DFT results

- amorphous SiO2 with 4.1 OH/nm², reaction Ru(tmm)(CO)3 → Ru(tmm)(CO)2* + CO (Ru(tmm)(CO)3 = tricarbonyl(trimethylenemethane)ruthenium) at a full inhibitor layer of tris(dimethylamino)(methyl)silane (bound by SiMe(NMe2)3 + H* → SiC5H15N2* + C2H7N; 1.4 per nm²), cell footprint 1.45 nm²: r2SCAN+rVV10 (remark: not checked against measurements; one patch of a glass that a learned potential made; the slab has a lower form) transition-state energy relative to the separated reactants 1.27 eV, transition-state energy relative to the adsorbed state 1.91 eV, change in transition-state energy on inhibition, inhibited minus uninhibited, most favourable site on each surface 0.24 eV, ΔEr for forming the adsorbed products from the non-interacting reactants 1.17 eV, overall reaction energy, separated reactants to separated products 0.98 eV